| Crystal | System | Functional | Remark | Energy of the final state relative to the neutral site alone and H2O in the gas [eV] |
|---|---|---|---|---|
| near-interface oxygen vacancy in a-Al2O3/a-SiO2 | 0.9 Å into the amorphous SiO2 from interface 1, total charge 0, reaction: Si-Si + H2O → Si-OH + H-Si | r2SCAN+rVV10 | one path at one site in one model; an end point may not be fully relaxed; the path dips below its end; the products have a lower arrangement; not checked against measurements | 0.19 |